We ran r2SCAN+rVV10 on cubic antiperovskite Ba$_{3}$SbN in Pm$\bar{3}$m and found that its formation energy per atom is -1.07 eV per atom.
When Pt3Sn2Se6 in R3m is calculated with HSE06 hybrid DFT, the calculated band gap is 1.08 eV.
We ran r2SCAN+rVV10 on AgTaSe3 in Cmcm and found that its formation energy per atom is -0.61 eV per atom.
We ran r2SCAN meta-GGA on YGa$_{3}$ in Pm$\bar{3}$m and found that its average volume per atom is 19.1 A^3/atom.